DFT results

When AlCl4 adsorbed on Al-terminated θ-CuAl2(001) is calculated with rev-vdW-DF2 (remark: some starts fell apart, so it may be short-lived), the work function change on adsorption (one adsorbate per 1.46 nm²) is 0.85 eV and the highest harmonic wavenumber of the adsorbate is 508 cm-1.